Calculated properties

[PBEsol] CoAl6Ge2 (cobalt aluminum germanide) in P-6, uniaxial [11-20] strain of -4.5%: near-Fermi-level density of states (DOS, window half-width ≈ 0.2 eV) = 0.396 states/eV per atom, ΔE vs. the undeformed cell = 6.382 meV per atom, σ (uniaxial, tension positive) = -2.055 GPa
[r2SCAN] RhPt5Ru4 intermetallic in P4/mmm, in the unit cell of RhPt5Cu4 (remark: doubtful): near-Fermi-level density of states (DOS, window half-width ≈ 0.2 eV) = 1.246 states/eV per atom
[rMS-RPBEl] NbW3C4 in Fmm2: near-Fermi-level density of states (DOS, window half-width ≈ 0.2 eV) = 0.350 states/eV per atom
[HSE06] Sc3AuGa3Ge2 in P-62m: near-Fermi-level density of states (DOS, window half-width ≈ 0.2 eV) = 0.409 states/eV per atom
[optPBE-vdW] Y3MnAl3Sn2 intermetallic in P-62m: near-Fermi-level density of states (DOS, window half-width ≈ 0.2 eV) = 0.641 states/eV per atom, spin polarization near the Fermi level = -60.21 %, largest single-site spin moment (m_max) = 2.006 μ_B
[LDA] KNp2Te6 (potassium neptunium telluride) in Immm, +3% (001) biaxial strain: near-Fermi-level density of states (DOS, window half-width ≈ 0.2 eV) = 2.375 states/eV per atom, spin polarization near the Fermi level = 92.34 %
[r2SCAN] La2Cd2Ge (lanthanum cadmium germanide) in Cmcm, uniaxial [100] strain of +1.5%: near-Fermi-level density of states (DOS, window half-width ≈ 0.2 eV) = 0.803 states/eV per atom
[HSEsol] Rh4Fe intermetallic in R-3m: near-Fermi-level density of states (DOS, window half-width ≈ 0.2 eV) = 0.680 states/eV per atom, spin polarization near the Fermi level = -12.57 %, largest single-site spin moment (m_max) = 3.471 μ_B